Calculated properties

β-Si3N4(0001) with 6.0 NH2 and 6.0 NH per nm², reaction N-H* + N-Zr(C5H5)(NMe2)2* → (N)2Zr(C5H5)(NMe2)* + HNMe2 (later ligand exchange; following N-H* + ZrCp(NMe2)3 → N-Zr(C5H5)(NMe2)2* + HNMe2; the grafted Zr is bonded to one NH of the surface), 1.50 nm² cell by transition-state theory on r2SCAN+rVV10 (remark: this method missed its lab check on barriers; may be largely strain) -> log10 of the rate constant of crossing the barrier in s⁻¹ (100 °C) 3.5, log10 of the rate constant of crossing the barrier in s⁻¹ (200 °C) 5.4, log10 of the rate constant of crossing the barrier in s⁻¹ (300 °C) 6.6, log10 of the rate constant of crossing the barrier in s⁻¹ (400 °C) 7.5
gas-phase dissociative ionization e⁻ + InMe(NHtBu) → InMe + NHtBu⁺ (rearranged) + 2 e⁻ by CCSD(T)//ωB97X-D3(BJ) (remark: not checked against measurements) -> thermochemical threshold energy at 0 K 6.44 eV
gas-phase reaction B(CH$_3$)$_3$ + CH$_3$OH → B(CH$_3$)$_2$(OCH$_3$) + CH$_4$ by ωB97X-D3(BJ) -> reaction entropy at 298 K and 1 bar -26.2 J/(mol K), zero-point contribution to the reaction enthalpy 2.3 kJ/mol
bare (10$\bar{1}$0) face of GaN, O atom (bonded to H and C, and to Ga of the surface; donating an H bond to N) of intact adsorbed iPrOH, adsorbate coverage of 1.01 per nm² by HSE06 ΔSCF on r2SCAN+rVV10 geometries (remark: not checked against measurements; at best metastable, as a reacted form is lower) -> core-level O 1s binding-energy shift (relative to O bonded to H and C in gaseous iPrOH) -1.04 eV
La$_2$O$_3$(0001) (hexagonal phase, clean surface), Cl atom (in Cl2HSi; bonded to Si, and to La of the surface; one of 2 alike) of reacted SiHCl3 (split into Cl2HSi (on La and O) and Cl (on La)), adsorbate coverage of 0.83 per nm² by HSE06 ΔSCF on r2SCAN+rVV10 geometries (remark: not checked against measurements; other products may be lower; a little less sure, as it converged slowly) -> core-level Cl 2p3/2 binding-energy shift (relative to Cl bonded to Si in gaseous SiHCl3) -1.83 eV
a-InGaZnO$_4$ at a low density of 5.53 g/cm³, O atom (bonded to 1 Ga and 2 Zn; 3.67 Å from the defect) at an O vacancy with one H 2.6 Å away (charge -1; as H on metal; the missing O was bonded to 2 In and 1 Zn; the metals nearest to the vacant site are In at 1.5 Å, In at 1.9 Å, Zn at 3.3 Å, Zn at 3.4 Å and Zn at 3.5 Å) by LAK on r2SCAN geometries (remark: such values missed their lab check; a learned potential made the glass; the structure isn't a minimum in HSE06; metals trap two of the electrons, and in HSE06 such forms are almost never as stable as charge +1) -> quadrupole coupling C_Q of ¹⁷O -4.34 MHz
Ge–Si scission in SiGe by F⁻(aq) with NH$_4$⁺(aq) (cluster model: Ge(SiH$_3$)$_3$-SiH$_3$), 3 additional explicit water molecules, 1 M preassociated etchant, direct pathway without adduct formation by r2SCAN-D4/SMD//B3LYP-D4 (remark: this method missed its lab check) -> Gibbs energy of the reactant complex relative to the separated reactants (25 °C) 31.0 kJ/mol, Gibbs energy of the first transition state relative to the separated reactants (Ge-F forms, Ge-O forms and Ge-Si breaks, 25 °C) 198.0 kJ/mol, Gibbs energy of the intermediate relative to the separated reactants (with the bond broken and a new group on the center, 25 °C) 188.9 kJ/mol, Gibbs energy of the second transition state relative to the separated reactants (H transfer, 25 °C) 192.1 kJ/mol, Gibbs energy of the product complex relative to the separated reactants (25 °C) 81.8 kJ/mol
monoclinic ZrO$_2$, Os$_\text{Zr}$, charge +2, spin 1, about C1 symmetry, nucleus: Zr with 7 O at 2.04 to 2.27 Å, 3.46 Å from the atom with the most spin by HSE06 (remark: not checked against measurements) -> quadrupole coupling eQVzz/h of ⁹¹Zr -28.2 MHz, field-gradient asymmetry η 0.35
hafnium zirconium oxide (HfZrO$_4$) in Pc, Sc$_\text{Hf}$-H$_\text{i}$, ordered alloy, lowest-energy configuration for each charge state by HSE06 (remark: the supercell may bias an open shell's anisotropy; not checked against measurements) -> lowest principal value of the elastic dipole (positive if it expands the crystal) (charge +1, Fermi level at the valence band top) -3.1 eV, middle principal value of the elastic dipole (positive if it expands the crystal) (charge +1, Fermi level at the valence band top) 5.0 eV, highest principal value of the elastic dipole (positive if it expands the crystal) (charge +1, Fermi level at the valence band top) 6.9 eV
hydroxylated monoclinic HfO$_2$(001), with 7.6 bridging OH per nm², reaction O-H* + (O)2Zr(C5H5)(NMe2)* → (O)3Zr(C5H5)* + HNMe2 (later ligand exchange; following O-H* + ZrCp(NMe2)3 → O-Zr(C5H5)(NMe2)2* + HNMe2 and then O-H* + O-Zr(C5H5)(NMe2)2* → (O)2Zr(C5H5)(NMe2)* + HNMe2; the grafted Zr is bonded to three O of the surface), simulation box cross-sectional area: 1.06 nm2 by r2SCAN+rVV10 -> calculated gap of the thin slab with its surface states (after the step, with any gaseous product gone) 3.34 eV
amorphous In-Ga oxide (In:Ga = 1:5), O atom (bonded to 1 In and 2 Ga; to 1 In and 3 Ga without the defect; 2.86 Å from the defect) at an O vacancy (charge 0; the missing O was bonded to 1 In and 2 Ga; nearest metals In at 1.8 Å, Ga at 1.8 Å, Ga at 3.0 Å, Ga at 3.1 Å and Ga at 3.5 Å) by LAK on r2SCAN geometries (remark: such values missed their lab check; a learned potential made the glass) -> quadrupole coupling C_Q of ¹⁷O 2.80 MHz
thermal ALD of Ru on Ru(0001) from RuH2(PF3)4, then NH3, doses: 10 Pa for 2 s then 100 Pa for 10 s, with 5 s purges by a mean-field microkinetic model on rev-vdW-DF2 (worse than guessing on published processes) (remark: this model missed its lab check; unlimited, CVD-like growth from an endless supply of gas) -> net Ru growth per cycle (100 °C) 0.27 atoms/nm², net Ru growth per cycle (300 °C) 0.42 atoms/nm², net Ru growth per cycle (400 °C) 0.59 atoms/nm²
argutite (GeO$_2$), Al$_\text{Ge}$-Sb$_\text{Ge}$, energetically preferred configuration in each charge state by r²SCAN (remark: not checked against measurements) -> relaxation volume (charge 0) 5.7 Å³, slope of the formation energy with tensile biaxial strain in the (001) plane (charge 0) -90 meV/%, slope of the formation energy with tensile strain under uniaxial stress along [100] (charge 0) -24 meV/%
tetragonal SrTiO$_3$ in I4/mcm, Rh$_\text{Ti}$, charge +1, spin 1, about C1 symmetry, nucleus: O with 1 Rh at 1.86 Å, 1 Ti at 2.14 Å and 2 Sr at 2.68 to 2.75 Å, 1.86 Å from the atom with the most spin by r2SCAN on HSE06 geometries (remark: some of the distortion may be the host's own; in a test radical the isotropic part was over 25% off the all-electron value) -> isotropic ¹⁷O hyperfine coupling a -17.2 MHz, axial ¹⁷O hyperfine coupling b (A∥ = a + 2b) 12.1 MHz
α-Al$_2$O$_3$ in R$\bar{3}$c, Cl$_\text{O}$-F$_\text{O}$, charge +1, spin 1/2, about C1 symmetry, nucleus: O with 4 Al at 1.87 to 1.99 Å, 3.9 Å from the atom with the most spin by PBEsol on HSE06 geometries (remark: this charge is never the stable one) -> isotropic ¹⁷O hyperfine coupling a -41.4 MHz, axial ¹⁷O hyperfine coupling b (A∥ = a + 2b) -2.18 MHz, net spin on the atom (in its Voronoi cell) 0.023 electrons
Mo(acac)3* → Mo(acac)2* + acac* on O-precovered Mo(110) (9.1 O/nm²), 1.75 nm² cell, acac: acetylacetonate by RPBE//rev-vdW-DF2 (remark: a lower path may have been missed; the reactant is unbound in this method, so this means little) -> activation barrier from the adsorbed reactant 0.26 eV
Si–N bond cleavage in Si(NH$_2$)$_2$(OH)-NHSiH$_3$ (silicon nitride cluster model) via acid hydrolysis with aqueous H$_3$O⁺, 4 additional explicit water molecules, 1 M etchant, associative mechanism by PBE0-D3(BJ)/SMD//B3LYP-D4 (remark: this method missed its lab check; the change with temperature is unreliable; probably overstates the barrier, as another protonated group would leave first; ωB97M-V's Si-N barriers are far below those from measured etch rates) -> log10 of the Eyring rate per bond in s⁻¹ (80 °C, 1 mol/L of etchant) 3.9, log10 of the Eyring rate per bond in s⁻¹ (160 °C, 1 mol/L of etchant) 5.3
formation of [CrO$_3$(C$_2$H$_4$O$_2$)] and H$_2$O from [CrO$_2$(OH)$_2$] and C$_2$H$_4$O$_2$ in aqueous solution, ligand, in any protonation state: acetate by r2SCAN-D4/SMD//B3LYP-D4 with no outer waters (remark: not checked against measurements, and ωB97M-V/SMD's mean absolute error on binding constants is 9.3 log units) -> log10 of the equilibrium constant at 25 °C -4.2
the aqueous cleavage of the Ge-Ge bond of Ge(GeH3)3-GeH3 (a cluster model of germanium) by OH⁻ with N(CH3)4⁺, 3 further explicit waters, etchant at 1 mol/L, its parts already together, direct path with no adduct by r2SCAN-D4/SMD//B3LYP-D4 (remark: this method missed its lab check; ωB97M-V's barriers for Ge and SiGe are far above those from measured etch rates) -> Gibbs energy barrier at 25 °C (largest rise from the reactants or any minimum reached first) 105.3 kJ/mol, log10 of the Eyring rate per bond in s⁻¹ (25 °C, 1 mol/L of preassociated etchant) -5.7
single V atom on freestanding monolayer 1H-MoSe$_2$ with one Mo and three adjacent Se atoms removed from the upper face by r2SCAN+rVV10 (remark: this method missed its lab check) -> binding energy (at its deepest site, against the free atom, positive if bound) 5.88 eV, energy relative to the free atom (at the transition state for passing through) -5.06 eV, energy relative to bulk V (at its deepest site) -0.97 eV, energy relative to bulk V (at the transition state for passing through) -0.15 eV, energy relative to an adatom on the pristine sheet (at its deepest site) -3.90 eV, energy relative to an adatom on the pristine sheet (at the transition state for passing through) -3.08 eV
(2×1)-reconstructed Si(100) surface with one Si–NH$_2$ and one Si–H per dimer, all Si–NH$_2$ on the same side of the row, C atom (in C4F6; bonded to F and 2 C, and to Si of the surface; one of 2 alike) of reacted hexafluorobutadiene (turned into C4H4F6N2 (with H4N2 from the slab, on Si)), adsorbate coverage of 0.85 per nm² by PBEsol ΔSCF on r2SCAN+rVV10 geometries (remark: its lab check passed, but had no case like this; other products may be lower) -> core-level C 1s binding energy (from the vacuum level of the adsorbate-free surface, calibrated to one measured line) 291.03 eV
InAs (F-43m) with Ca on 6.25% of the In sites (1.1×10²¹ cm⁻³), periodic array of neutral dopants, at the undoped r2SCAN+rVV10 lattice, no spin-orbit coupling by TASK on r2SCAN geometries (remark: not checked against measurements) -> Fermi level below the valence band edge (undoped host with as many holes in rigid bands) 0.292 eV, density of states at the Fermi level (undoped host with as many holes in rigid bands) 6.1e+21 per eV per cm³
monoclinic Ga$_2$O$_3$, Ca$_\text{Ga}$-H$_\text{i}$, Ga site, CN = 6 (O), d$_{avg}$ = 2.00 Å, M = 1 μB (q = +1), 0 μB (q = 0) by r2SCAN + one-dimensional multiphonon theory with HSE06 coupling (remark: one charge would lose its carrier to a band; the host also self-traps holes; from an extrapolated curve; such values missed their lab check badly, and real capture can be far faster) -> direct multiphonon capture cross-section at 300 K (hole capture at charge 0) 2.1e-17 cm²
organosilicate glass (SiCOH) with one methyl group to each Si (modelled as Si22C22O33H66), reaction Si-CH3 + CH3OH → Si-OCH3 + CH4 of one molecule with one Si-CH3 bond, at one 1.84 Å bond picked for a low transition state, with the attacked Si bonded to 3 O and 1 C, and the leaving C to 3 H and 1 Si at angles of 111°, 111° and 112° to the bond by rev-vdW-DF2 on r2SCAN+rVV10 geometries (remark: not checked against measurements; the glass is a bond-switching model) -> energy of the molecule beside the bond before it reacts (relative to the free gas and the empty glass) -0.54 eV
amorphous indium gallium oxide with an atomic In:Ga ratio of 2:1, O atom (bonded to 3 In; 2.92 Å from the defect) at interstitial H (charge +1; as a hydroxyl; nearest metals Ga at 2.5 Å, In at 2.7 Å, In at 2.8 Å, Ga at 3.1 Å and In at 3.1 Å) by r²SCAN (remark: not checked against measurements; a learned potential made the glass; includes a lasting rearrangement of the glass; without the cell's charged background, about 0.2 eV higher per unit of positive charge; with the core hole its sign may differ) -> initial-state O 1s binding-energy shift (relative to its element's mean in the defect-free film) -0.13 eV, initial-state O 1s binding-energy shift (relative to the same atom without the defect) -0.01 eV
uncovered (110) surface of TiO$_2$ with the rutile structure, ordered monolayer of the carboxylic acid C13H10O2 (R-COOH → RCOO* + H*, R = biphenyl-4-yl, H* on a surface anion), 2-molecule cell, 5.23 molecules/nm² by r2SCAN+rVV10 on rev-vdW-DF2 geometries (remark: not checked against measurements; sensitive to the slab's thickness; not every molecule is bonded to the surface; protons moved, so the layer isn't quite the equation's product) -> reaction energy per molecule (from the uncoated surface and the gas, negative if favourable) -2.20 eV
molybdenum nitride (MoN) in Pnma, Ga$_\text{Mo}$ by RPBE on r2SCAN geometries (remark: not checked against measurements; the perfect host can distort, which makes this less sure) -> solution energy (against bulk Ga and bulk Mo) 1.96 eV
aluminum nitride (AlN), Ga$_\text{Al}$-V$_\text{Al}$, total magnetic moment 3 μB for q = 0 and 2 μB for q = -1 by HISS + one-dimensional multiphonon theory with HSE06 coupling (remark: from an extrapolated curve; other routes probably dominate; such values missed their lab check badly, and real capture can be far faster) -> direct multiphonon capture cross-section at 300 K (hole capture at charge -1) 1.9e-20 cm²
gaseous SiH3(NMe2), name: (dimethylamino)silane by G0W0@ωB97X-D3(BJ)//ωB97X-D3(BJ) (remark: not checked against measurements) -> binding energy of occupied level 10 (counted from the highest, with levels of like energy grouped) 20.9 eV, binding energy of occupied level 11 (counted from the highest, with levels of like energy grouped) 23.2 eV, binding energy of occupied level 12 (counted from the highest, with levels of like energy grouped) 27.9 eV
the reaction RuCl2(CO)3* + Al* → RuCl(CO)3* + AlCl* on Al/Ru-terminated RuAl(110) by rev-vdW-DF2 -> Ru-Cl distance in the transition state (breaking bond) 2.67 Å, Cl-Al distance in the transition state (forming bond) 2.85 Å, magnitude of the transition state's imaginary frequency (rigid slab) 80 cm-1, net Bader charge on the adsorbate in the transition state -1.26 e, zero-point correction to the forward barrier -0.01 eV
rutile SnO2 in P42/mnm, Zn on Sn's site next to Zn on Sn's site, charge -3, spin 1/2, about Cs symmetry, nucleus: Sn with 6 O at 2.05 to 2.07 Å, 4.81 Å from the atom with the most spin, mean of 2 alike by DD-PBE0 on HSE06 geometries -> net spin on the atom (in its Voronoi cell) 0.000 electrons
gaseous SO2(OH), name: hydroxodioxosulfur by binary-encounter-Bethe (BEB) theory on Hartree-Fock orbitals with an ωB97M-V threshold (remark: this method missed its lab check) -> peak total electron-impact ionization cross section 6.42 Å²